Ni on Si's site in diamond cubic Si (Fd-3m) (charge -2, spin 1, about C3v symmetry, nucleus: Si with 1 Ni at 2.26 Å and 3 Si at 2.35 to 2.37 Å, 2.26 Å from the atom with the most spin, mean of 3 alike) was studied in DD-PBE0 on HSE06 geometries (remark: the isotropic part lacks core polarization), where its isotropic part of the ²⁹Si hyperfine tensor equals -72.3 MHz and its axial spin-dipolar term b of the ²⁹Si A-tensor (A∥ = a_iso + 2b) equals -7.48 MHz.
Within DD-PBE0 on HSE06 geometries, P on Si's site next to P on Si's site in beta-Si3N4 (P63/m) (charge +1, spin 1/2, about C1 symmetry, nucleus: Si with 4 N at 1.72 to 1.75 Å, 5.99 Å from the atom with the most spin) (remark: this charge is never the stable one; the isotropic part lacks core polarization) is found to have an isotropic part of the ²⁹Si hyperfine tensor of -22.7 MHz and an axial spin-dipolar term b of the ²⁹Si A-tensor (A∥ = a_iso + 2b) of -1.42 MHz.